Simulation summary

With r2SCAN+D3(BJ), we obtain for V_As[0] (next to 4 Al) in Al2Ga3As3Sb2 (Imm2, no. 44) (30 atoms per supercell, pure elements as reference) (remark: doubtful: it includes the strain energy of another functional's geometry) a formation enthalpy of 4.42 eV.